Computed values

rhombohedral ordered Mg0.2Cd0.8S0.2Se0.8 (#160) by PBEsol → lowest optical phonon at the zone centre (negative if imaginary) 24.17 cm⁻¹
orthorhombic Ge5Sn (#44) by PBEsol → lowest optical phonon at the zone centre (negative if imaginary) 59.06 cm⁻¹, mean lattice thermal conductivity at 300 K 22.05 W/(m K), mean lattice thermal conductivity at 300 K with a single isotope of each element 23.80 W/(m K)
tetragonal Ta-V-W-Cr compound Ta2V2WCr (#99) by PET-OMat-S (machine-learned potential) → lowest optical phonon at the zone centre (negative if imaginary) 45.97 cm⁻¹
wurtz-kesterite Ag2ZnSiS4, uniaxial strain ∥ [001]: -3%, transverse dimensions constant by MACE-MPA-0 (machine-learned potential) → lowest optical phonon at the zone centre (negative if imaginary) 27.17 cm⁻¹
CrB-type YSi (#63) by PET-OMat-S (machine-learned potential) → lowest optical phonon at the zone centre (negative if imaginary) 141.7 cm⁻¹
MgCdHg2Te4 (I-42m) by r²SCAN → lowest optical phonon at the zone centre (negative if imaginary) 21.85 cm⁻¹
monoclinic CH2ClF (#4) by HSE06+D3 → lowest optical phonon at the zone centre (negative if imaginary) 41.77 cm⁻¹
cubic Mg-Pd-Cu compound MgPd2Cu (#225) by LDA → lowest optical phonon at the zone centre (negative if imaginary) 152.5 cm⁻¹
orthorhombic Ir-Pt-Cu-Al compound Ir2PtCu2Al3 (#35) by PET-MAD-S 1.6 (machine-learned potential) → lowest optical phonon at the zone centre (negative if imaginary) 49.81 cm⁻¹
hexagonal calcium silicide Ca3Si5 (#189) by PET-OMAD-S (machine-learned potential) → lowest optical phonon at the zone centre (negative if imaginary) 127.2 cm⁻¹
orthorhombic yttrium gallium aluminum nitride YGa2AlN4 (#25) by r²SCAN → lowest optical phonon at the zone centre (negative if imaginary) 123.1 cm⁻¹, mean electronic relative permittivity 5.815, long-wavelength refractive index (mean over directions) 2.412
orthorhombic ordered Sr0.5Ca0.5ZrO3 (#26) by PBEsol → lowest optical phonon at the zone centre (negative if imaginary) 99.24 cm⁻¹, mean electronic relative permittivity 4.677, long-wavelength refractive index (mean over directions) 2.163
AgInTe2O8 (C2/m) by PBEsol → lowest optical phonon at the zone centre (negative if imaginary) 55.69 cm⁻¹
tetragonal cesium potassium osmium oxide CsKOsO4 (#82) by r²SCAN → lowest optical phonon at the zone centre (negative if imaginary) 60.99 cm⁻¹, mean electronic relative permittivity 2.377, long-wavelength refractive index (mean over directions) 1.542
trigonal hafnium titanium sulfide HfTi2S6 (#162), (0001)-plane biaxial strain: -1% by PET-MAD-S 1.6+D3(BJ) (machine-learned potential) → lowest optical phonon at the zone centre (negative if imaginary) 79.63 cm⁻¹
monoclinic Sc6In3PN2 (#12) by PET-OMat-S (machine-learned potential) → lowest optical phonon at the zone centre (negative if imaginary) 78.60 cm⁻¹
brookite (TiO2), [100]–[001] shear strain: +2.25% by HSE06 → lowest optical phonon at the zone centre (negative if imaginary) 118.4 cm⁻¹
rhombohedral KB2AsO6 (#148) by PBEsol → lowest optical phonon at the zone centre (negative if imaginary) 116.9 cm⁻¹, mean electronic relative permittivity 3.038, long-wavelength refractive index (mean over directions) 1.743, birefringence (extraordinary less ordinary index) -0.242
rhombohedral La-Rh compound La2Rh (#166) by PET-MAD-S 1.6 (machine-learned potential) → lowest optical phonon at the zone centre (negative if imaginary) 71.92 cm⁻¹
tetragonal Nb-Ru compound Nb4Ru (#87) by PET-MAD-S 1.6 (machine-learned potential) → lowest optical phonon at the zone centre (negative if imaginary) 126.3 cm⁻¹
In4GaAsSb4 (R3m), at 3 GPa by r²SCAN → lowest optical phonon at the zone centre (negative if imaginary) 25.85 cm⁻¹
tetragonal Hf-Rh-Zn-Al compound HfRh4Zn2Al (#123) by PBEsol → lowest optical phonon at the zone centre (negative if imaginary) 114.9 cm⁻¹, resistivity from phonons at 300 K (in the basal plane) 8.654 μΩ cm, resistivity from phonons at 300 K (along c) 7.265 μΩ cm, electron-phonon coupling constant λ 0.105, electrons' mean free path at 300 K 28.92 nm
Y3CuAl3Sn2 (P-62m) by MACE-MPA-0 (machine-learned potential) → lowest optical phonon at the zone centre (negative if imaginary) 74.58 cm⁻¹
trigonal ZnIn2GeO6 (#164), same cell size and shape as ZnGa2GeO6 by rVV10 → lowest optical phonon at the zone centre (negative if imaginary) -53.51 cm⁻¹